According to r²SCAN, interstitial He in cubic Ga<sub>16</sub>Ni<sub>7</sub>Hf<sub>6</sub> in Fm-3m has a binding energy of one added He atom of -2.56 eV, a volume that one added He atom takes up of 8.6 Å³ and a change of the cell's net moment with one He atom added of 0.00 μB. At the r²SCAN level, interstitial He in rhombohedral Ti<sub>6</sub>ScN<sub>9</sub> in R-3 shows a binding energy of one added He atom of -0.65 eV, a volume that one added He atom takes up of 2.6 Å³ and a change of the cell's net moment with one He atom added of 0.00 μB. At the r²SCAN level, interstitial He in Sc6Nb3C8 in P-1 shows a binding energy of one added He atom of -0.67 eV, a volume that one added He atom takes up of 3.4 Å³ and a change of the cell's net moment with one He atom added of -0.64 μB. According to r²SCAN, interstitial He in tetragonal Sn<sub>4</sub>ZnPt<sub>5</sub>Pd<sub>4</sub>Lu<sub>5</sub> in I-4 (remark: in a cell of 19 atoms) has a binding energy of one added He atom of -0.88 eV and a volume that one added He atom takes up of 3.0 Å³. According to r²SCAN, interstitial He in monoclinic TiO<sub>2</sub> in P2<sub>1</sub>/m has a binding energy of one added He atom of -0.64 eV, a volume that one added He atom takes up of 15.0 Å³ and a change of the cell's net moment with one He atom added of 0.00 μB. According to r²SCAN, interstitial He in orthorhombic Sc<sub>2</sub>CaO<sub>4</sub> in Pnma has a binding energy of one added He atom of -1.63 eV, a volume that one added He atom takes up of 4.0 Å³ and a change of the cell's net moment with one He atom added of 0.00 μB. At the r²SCAN level, interstitial He in tetragonal AcBa<sub>2</sub>SF<sub>5</sub> in P4/nmm shows a binding energy of one added He atom of -0.12 eV, a volume that one added He atom takes up of 1.2 Å³ and a change of the cell's net moment with one He atom added of 0.00 μB. According to r²SCAN, interstitial He in monoclinic Lu<sub>4</sub>Sc<sub>2</sub>Hf<sub>4</sub>C<sub>8</sub>Bi in P2/m has a binding energy of one added He atom of -0.32 eV, a volume that one added He atom takes up of -3.1 Å³ and a change of the cell's net moment with one He atom added of 0.00 μB. At the r²SCAN level, interstitial He in trigonal Zr<sub>6</sub>Sc<sub>3</sub>C<sub>8</sub> in P3m1 shows a binding energy of one added He atom of -1.03 eV, a volume that one added He atom takes up of 8.4 Å³ and a change of the cell's net moment with one He atom added of -1.9 μB. At the r²SCAN level, interstitial He in tetragonal Al<sub>2</sub>ZnPt<sub>2</sub>Si in P-4m2 shows a binding energy of one added He atom of -1.29 eV, a volume that one added He atom takes up of 3.0 Å³ and a change of the cell's net moment with one He atom added of 0.00 μB. According to r²SCAN, interstitial He in orthorhombic OsSc<sub>2</sub> in Pnma has a binding energy of one added He atom of -2.19 eV, a volume that one added He atom takes up of 6.4 Å³ and a change of the cell's net moment with one He atom added of 0.00 μB. According to r²SCAN, interstitial He in monoclinic GeSi<sub>2</sub>N<sub>4</sub> in P2<sub>1</sub>/m has a binding energy of one added He atom of -0.37 eV, a volume that one added He atom takes up of 0.7 Å³ and a change of the cell's net moment with one He atom added of 0.00 μB. According to r²SCAN, interstitial He in monoclinic Ti<sub>2</sub>Hf<sub>5</sub>Sc<sub>2</sub>N<sub>10</sub> in C2/m (remark: in a cell of 38 atoms) has a binding energy of one added He atom of -0.73 eV and a volume that one added He atom takes up of 1.5 Å³. At the r²SCAN level, interstitial He in tetragonal HfSiO<sub>4</sub> in I4<sub>1</sub>/amd shows a binding energy of one added He atom of -1.80 eV, a volume that one added He atom takes up of 2.4 Å³ and a change of the cell's net moment with one He atom added of 0.00 μB. According to r²SCAN, interstitial He in monoclinic Eu<sub>6</sub>ClF<sub>13</sub> in P2<sub>1</sub>/m has a binding energy of one added He atom of -0.56 eV, a volume that one added He atom takes up of 6.0 Å³ and a change of the cell's net moment with one He atom added of 0.00 μB. According to r²SCAN, interstitial He in Ca2Pd3O8 in C2/m (remark: in a cell of 13 atoms) has a binding energy of one added He atom of -0.54 eV and a volume that one added He atom takes up of 2.8 Å³. At the r²SCAN level, interstitial He in tetragonal Pt<sub>9</sub>Sc<sub>10</sub> in I4/m shows a binding energy of one added He atom of -1.30 eV, a volume that one added He atom takes up of 3.7 Å³ and a change of the cell's net moment with one He atom added of 0.00 μB. According to r²SCAN, interstitial He in tetragonal RuLu<sub>3</sub>C in P4/mmm (remark: in a cell of 20 atoms) has a binding energy of one added He atom of -1.97 eV and a volume that one added He atom takes up of 5.1 Å³. At the r²SCAN level, interstitial He in Sc6Ta3C8 in P-31m (remark: in a cell of 17 atoms) shows a binding energy of one added He atom of -0.81 eV and a volume that one added He atom takes up of 2.5 Å³. According to r²SCAN, interstitial He in AlZr<sub>2</sub>N MAX phase (remark: in a cell of 24 atoms) has a binding energy of one added He atom of -1.66 eV and a volume that one added He atom takes up of 4.5 Å³. According to r²SCAN, interstitial He in HfTa2O7 in Pnna has a binding energy of one added He atom of -0.91 eV, a volume that one added He atom takes up of 6.5 Å³ and a change of the cell's net moment with one He atom added of 0.00 μB. At the r²SCAN level, interstitial He in orthorhombic IrSr<sub>2</sub>O<sub>3</sub> in Immm (remark: in a cell of 24 atoms) shows a binding energy of one added He atom of -1.14 eV and a volume that one added He atom takes up of 4.8 Å³. According to r²SCAN, interstitial He in chalcopyrite MgSiP<sub>2</sub> has a binding energy of one added He atom of -0.89 eV, a volume that one added He atom takes up of 4.5 Å³ and a change of the cell's net moment with one He atom added of 0.00 μB. According to r²SCAN, interstitial He in β-AlAgO<sub>2</sub> (remark: in a cell of 16 atoms) has a binding energy of one added He atom of -1.02 eV and a volume that one added He atom takes up of 5.1 Å³.